First-principles data

Sc3TiN4 in Cmmm / DFT (r2SCAN) (remark: 100% if the elements aren't told apart) / dominant facet family's share of the equilibrium crystal shape (ECS) area: 68 %
rhombohedral AgAu in #166 / r²SCAN+rVV10 (remark: 51% if the elements aren't told apart) / dominant facet family's share of the equilibrium crystal shape (ECS) area: 34 %
monoclinic Sc2TiN3 in #12 / DFT (r2SCAN) (remark: 100% if the elements aren't told apart) / dominant facet family's share of the equilibrium crystal shape (ECS) area: 67 %
BiSc3Te2 in Immm / DFT (r2SCAN) (remark: 100% if the elements aren't told apart) / dominant facet family's share of the equilibrium crystal shape (ECS) area: 67 %
monoclinic Y2Si3O3N4 in #4 / DFT (r2SCAN) / dominant facet family's share of the equilibrium crystal shape (ECS) area: 34 % / elongation of the equilibrium crystal shape: 1.14
LuSc2 in Cmcm / r²SCAN+rVV10 (remark: 52% if the elements aren't told apart) / dominant facet family's share of the equilibrium crystal shape (ECS) area: 38 %
monoclinic Zr5TaN6 in #12 / DFT (r2SCAN) (remark: 100% if the elements aren't told apart) / dominant facet family's share of the equilibrium crystal shape (ECS) area: 67 %
rhombohedral ZrCo4Ga3 in #166 / DFT (r2SCAN) (remark: 92% if the elements aren't told apart) / dominant facet family's share of the equilibrium crystal shape (ECS) area: 48 %
monoclinic Hg2CdSe3 in #9 / r²SCAN+rVV10 (remark: 98% if the elements aren't told apart) / dominant facet family's share of the equilibrium crystal shape (ECS) area: 32 %
tetragonal Y4AsSe3 in #139 / DFT (r2SCAN) (remark: 100% if the elements aren't told apart) / dominant facet family's share of the equilibrium crystal shape (ECS) area: 66 %
tetragonal GaAlBi2 in #122, face: (1 1 6) / r²SCAN+rVV10 (remark: 69% if the elements aren't told apart) / dominant facet family's share of the equilibrium crystal shape (ECS) area: 54 %
tetragonal Fe4Co5 in #139 / DFT-PBEsol (remark: 60% if the elements aren't told apart) / dominant facet family's share of the equilibrium crystal shape (ECS) area: 32 %
orthorhombic CaMgAl in #74 / r²SCAN+rVV10 (remark: 74% if the elements aren't told apart) / dominant facet family's share of the equilibrium crystal shape (ECS) area: 27 %
trigonal TaCo3Ga2 in #164 / DFT (r2SCAN) (remark: 67% if the elements aren't told apart) / dominant facet family's share of the equilibrium crystal shape (ECS) area: 34 %
orthorhombic Fe7Ni5 in #65 / DFT (r2SCAN) (remark: 46% if the elements aren't told apart) / dominant facet family's share of the equilibrium crystal shape (ECS) area: 23 %
monoclinic Ti5NbC3 in #12 / DFT (r2SCAN) (remark: 72% if the elements aren't told apart) / dominant facet family's share of the equilibrium crystal shape (ECS) area: 48 %
orthorhombic Mg5In3 in #69 / r²SCAN+rVV10 (remark: 87% if the elements aren't told apart) / dominant facet family's share of the equilibrium crystal shape (ECS) area: 43 %
Sc3GeSe2 in Immm / DFT (r2SCAN) (remark: 85% if the elements aren't told apart) / dominant facet family's share of the equilibrium crystal shape (ECS) area: 51 %
VMo5 in Cmmm / DFT (r2SCAN) (remark: 47% if the elements aren't told apart) / dominant facet family's share of the equilibrium crystal shape (ECS) area: 28 %
orthorhombic GdNi4Al in #65 / DFT (r2SCAN) (remark: 36% if the elements aren't told apart) / dominant facet family's share of the equilibrium crystal shape (ECS) area: 25 %
CrWO4 in C2/m / DFT (r2SCAN) / dominant facet family's share of the equilibrium crystal shape (ECS) area: 25 % / ⟨γ⟩_Wulff: 1.687 J/m² / Wadell sphericity of the Wulff polyhedron: 0.90
tetragonal Fe3Co4Ge in #123 / DFT (r2SCAN) (remark: 61% if the elements aren't told apart) / dominant facet family's share of the equilibrium crystal shape (ECS) area: 35 %
tetragonal Mg3Ag2Hg in #123 / r²SCAN+rVV10 (remark: 70% if the elements aren't told apart) / dominant facet family's share of the equilibrium crystal shape (ECS) area: 43 %
monoclinic Sr2Au3Hg in #8 / r²SCAN+rVV10 (remark: 44% if the elements aren't told apart) / dominant facet family's share of the equilibrium crystal shape (ECS) area: 24 %